Computed values

optB88-vdW//rev-vdW-DF2 run on dissociation of adsorbed AlF₂ into adsorbed AlF and F on Ru(0001) (remark: the same calculation in rev-vdW-DF2 missed its lab check) finished: intrinsic activation energy of the surface step, from the adsorbed reactant = 1.01 eV
rev-vdW-DF2 run on H transfer from adsorbed C₂H₄ to the Mo/Si-terminated tetragonal MoSi₂(110) surface to give CH₂CH* and H* (remark: this method missed its lab check) finished: intrinsic activation energy of the surface step, from the adsorbed reactant = 0.58 eV, transition-state energy relative to the gas-phase reactant = -0.67 eV
rev-vdW-DF2 run on splitting of adsorbed TiCl into titanium and chlorine adatoms on the aluminum-terminated (110) face of gamma-phase TiAl (remark: this method missed its lab check) finished: intrinsic activation energy of the surface step, from the adsorbed reactant = 0.96 eV
RPBE//rev-vdW-DF2 run on transformation of surface-bound MoO₂(NH)Cl into surface-bound MoO₂(HCl)N on the Mo/N-terminated (001) facet of β-phase Mo₂N (remark: the program warned about an electronic state) finished: intrinsic activation energy of the surface step, from the adsorbed reactant = 2.06 eV
r2SCAN+rVV10//rev-vdW-DF2 run on the reaction Rh(CH2CHCHCH2)* → Rh* + CH2CHCHCH2* on Rh(111) (remark: the same calculation in rev-vdW-DF2 missed its lab check; the saddle has no imaginary mode on a rigid slab; the slab's lower magnetic state isn't used) finished: intrinsic activation energy of the surface step, from the adsorbed reactant = 0.41 eV
optB88-vdW//rev-vdW-DF2 run on surface reaction CHCHCH_ads → CHCHC_ads + H_ads on HfN(100), Hf/N termination (remark: the same calculation in rev-vdW-DF2 missed its lab check; the program warned about an electronic state; a much lower path may exist) finished: intrinsic activation energy of the surface step, from the adsorbed reactant = 1.64 eV
r2SCAN+rVV10//rev-vdW-DF2 run on elementary step cyclo[CH(CH₂CH₃)CH₂CH₂CH₂CH₂CH₂]* → cyclo[C(CH₂CH₃)CH₂CH₂CH₂CH₂CH₂]* + H* on the Mo(111) surface (remark: the same calculation in rev-vdW-DF2 missed its lab check) finished: intrinsic activation energy of the surface step, from the adsorbed reactant = 0.56 eV, transition-state energy relative to the gas-phase reactant = -0.38 eV
rev-vdW-DF2 run on the reaction SiIN(C(CH3)(NCH3))(CH3)* → SiN(C(CH3)(NCH3))(CH3)* + I* on Ni-terminated δ-Ni2Si(100) (axes b < a < c) (remark: this method missed its lab check; an adsorbate has partly split) finished: intrinsic activation energy of the surface step, from the adsorbed reactant = 0.05 eV